r2SCAN gives a F–Ge defect pair (F_{O}–Ge_{Zr}) in monoclinic zirconium(IV) oxide (P2₁/c, #14) (charge -1, on the O site with 3 Zr at 2.05 to 2.16 Å, atom: Zr with 6 O at 2.05 to 2.25 Å and 1 F at 2.21 Å, 2.2 Å from the defect) a Zr Bader charge q (ground state) of 2.67 e and a Δq_Bader(Zr) relative to the pristine bulk of 0.00 e.